Computed values

## CoNi<sub>2</sub>Si<sub>6</sub> (space group Immm)
DFT-PBEsol results
volume: 12.7 Å³/atom

## HfS<sub>2</sub>, two-dimensional structure
DFT-r2SCAN results
electron affinity: 5.05 eV

## FePd (space group R-3m)
MEAM (force field) results
remark: without LO-TO splitting
top optical phonon: 172 cm-1

## Ag<sub>7</sub>Cd (space group Cmmm), (010) biaxial strain, ε<sub>∥</sub> = +2%, ε<sub>⊥</sub> = 0
DFT (LDA) results
remark: doubtful
energy relative to the unstrained cell: 10.70 meV/atom

## Zn<sub>2</sub>Mn<sub>3</sub>O<sub>5</sub> (space group I4/mmm)
DFT-PBEsol results
volume: 10.2 Å³/atom

## CaAl<sub>2</sub>Si<sub>2</sub> (space group P-3m1), +1% equibiaxial strain in (0001)
DFT-PBE results
remark: without LO-TO splitting
top optical phonon: 362 cm-1

## ordered Hf<sub>0.4</sub>Ti<sub>0.6</sub>C (space group R-3m), +0.5% equibiaxial strain in (0001)
PET-MAD-S 1.6 (machine-learned potential) results
energy relative to the unstrained cell: 0.908 meV/atom
mean in-plane stress, positive in tension: 2.601 GPa

## TiTaVSi<sub>6</sub> (space group P2)
DFT-PBEsol results
density of states within about 0.2 eV of the Fermi level: 0.290 states/eV per atom

## NaCl-type LaAs
PBE+D4 results
bulk modulus: 70 GPa
experiment: bulk modulus = 92 GPa

## Be<sub>2</sub>InN<sub>2</sub>Cl (space group P-6m2)
DFT-PBE results
remark: doubtful
mean electronic relative permittivity: 6.605
long-wavelength refractive index (mean over directions): 2.570

## monoclinic CoGe, [010], [100] shear strain component = +1.5%
DFT-PBE results
density of states within about 0.2 eV of the Fermi level: 0.576 states/eV per atom
energy relative to the unstrained cell: 0.919 meV/atom
shear stress: 1.464 GPa

## B19′ NiTi, -4.5% equibiaxial strain in (010)
DFT-r2SCAN results
density of states within about 0.2 eV of the Fermi level: 0.625 states/eV per atom
mean Fermi velocity: 2.058 10⁵ m/s
energy relative to the unstrained cell: 39.23 meV/atom
mean in-plane stress, positive in tension: -10.95 GPa

## SiC<sub>3</sub> (space group P-4m2), (001) biaxial strain, ε<sub>∥</sub> = +4.5%, ε<sub>⊥</sub> = 0
TPSS results
energy relative to the unstrained cell: 58.87 meV/atom
mean in-plane stress, positive in tension: 23.74 GPa

## TiWCo<sub>4</sub> (space group F-43m)
DFT-PBEsol results
net moment: 0.28 μB/atom

## NiSe (space group P4<sub>2</sub>/mmc), -1.5% strain applied along the [001] axis
DFT-PBEsol results
remark: doubtful: the average over energy may be far from the value at the Fermi level itself, and can even change the other way
density of states within about 0.2 eV of the Fermi level: 0.408 states/eV per atom

## sphalerite-type CdTe
PBE+D3(BJ) results
shear modulus (Hill average): 12.47 GPa
Young's modulus (Hill average): 33.91 GPa
elastic constant C11: 49.96 GPa
elastic constant C12: 35.35 GPa
elastic constant C44: 17.85 GPa
experiment: shear modulus = 14 GPa (polycrystal, 298 K), Young's modulus = 37.3 GPa, C11 = 53.3 GPa (cubic, single crystal, 300 K, ultrasonic or resonance frequency), C12 = 38.4 GPa (zincblende, 77 K), C44 = 19.94 GPa (zincblende, 298 K)